First-principles data

With r2SCAN+rVV10, we obtain for famatinite-type Cu3SbSe4 a total magnetic moment per atom of 0.00 Bohr magnetons per atom. With r2SCAN+rVV10, we obtain for monoclinic ZnTeO4 (P21/c, no. 14) a total magnetic moment per atom of 0.00 Bohr magnetons per atom. Calculations on BiGaO3 (Pcca) with hybrid DFT (HSE06) yield a total magnetic moment per atom of 0.00 Bohr magnetons per atom. Calculations on hexagonal close-packed yttrium with DFT (r2SCAN) yield a total magnetic moment per atom of 0.69 Bohr magnetons per atom. With r2SCAN+U, we obtain for monoclinic LiFeGe2O6 (C2/c, no. 15) a total magnetic moment per atom of 0.00 Bohr magnetons per atom. Calculations on trigonal MgZn2P2 (P-3m1, no. 164) with r2SCAN+rVV10 yield a total magnetic moment per atom of 0.00 Bohr magnetons per atom. With DFT (r2SCAN), we obtain for orthorhombic Li2Cu7Zn3 (Fmmm, no. 69) a total magnetic moment per atom of 0.00 Bohr magnetons per atom. Calculations on monoclinic Sr2YAg5Se6 (C2/m, no. 12) with DFT (r2SCAN) yield a total magnetic moment per atom of 0.00 Bohr magnetons per atom. With r2SCAN+U, we obtain for orthorhombic MnFeO3 (Ibca, no. 73) (remark: the magnetic order is undecided) a total magnetic moment per atom of 0.00 Bohr magnetons per atom. Calculations on La2Cu2MgO6 (I4/mmm) with r2SCAN+U yield a total magnetic moment per atom of 0.00 Bohr magnetons per atom. Calculations on hexagonal Zr6IrSb2 (P-62m, no. 189) with DFT (r2SCAN) yield a total magnetic moment per atom of 0.00 Bohr magnetons per atom. Calculations on monoclinic BaSe2S (P21, no. 4) with DFT (r2SCAN) yield a total magnetic moment per atom of 0.00 Bohr magnetons per atom. Calculations on orthorhombic Rb3InSb2 (Ibam, no. 72) with DFT (r2SCAN) yield a total magnetic moment per atom of 0.00 Bohr magnetons per atom. With r2SCAN+rVV10, we obtain for orthorhombic AgCd2AlS4 (Pmn21, no. 31) a total magnetic moment per atom of 0.00 Bohr magnetons per atom. Calculations on monoclinic Tb2NiIr (P21/m, no. 11) with DFT (r2SCAN) (remark: 4f moments left out) yield a total magnetic moment per atom of 0.00 Bohr magnetons per atom. Calculations on monoclinic Rb3YF6 (P21/c, no. 14) with r2SCAN0 yield a total magnetic moment per atom of 0.00 Bohr magnetons per atom. Calculations on inverse spinel dizinc stannate (Imma, no. 74) with hybrid DFT (HSE06) yield a total magnetic moment per atom of 0.00 Bohr magnetons per atom. With r2SCAN+rVV10, we obtain for Mo3Al2GeSi3 (I4mm) a total magnetic moment per atom of 0.00 Bohr magnetons per atom. With DFT (r2SCAN), we obtain for tetragonal ZrCuGe2 (P4/nmm, no. 129) a total magnetic moment per atom of 0.00 Bohr magnetons per atom. With DFT (r2SCAN), we obtain for SrAuGa (Pnma) a total magnetic moment per atom of 0.00 Bohr magnetons per atom. Calculations on MgZr4N5 (R-3m) with DFT (r2SCAN) yield a total magnetic moment per atom of 0.00 Bohr magnetons per atom. With r2SCAN+rVV10, we obtain for orthorhombic PrGaO3 (praseodymium orthogallate) (Pnma, no. 62) (remark: 4f moments left out) a total magnetic moment per atom of 0.00 Bohr magnetons per atom. With DFT (r2SCAN), we obtain for G-phase Ta6Fe16Si7 (Fm-3m, no. 225) (remark: the magnetic order is undecided) a total magnetic moment per atom of 0.95 Bohr magnetons per atom. With r2SCAN+U, we obtain for cubic NdCu3Ga4O12 (Im-3, no. 204) (remark: 4f moments left out) a total magnetic moment per atom of 0.00 Bohr magnetons per atom.